Simulation summary

tetragonal Rb2TeCl4I2 (space group I4/m); DFT-PBEsol; harmonic mean of the directional hole effective masses: 1.380 m0; G_VRH: 4.23 GPa; Young's modulus (Voigt–Reuss–Hill average): 10.91 GPa; C11: 14.52 GPa; C12: 3.63 GPa
monoclinic CaInO2I (space group C2/m); MACE-MPA-0 (machine-learned potential); lowest optical phonon frequency at Γ (imaginary shown as negative): 40.50 cm^-1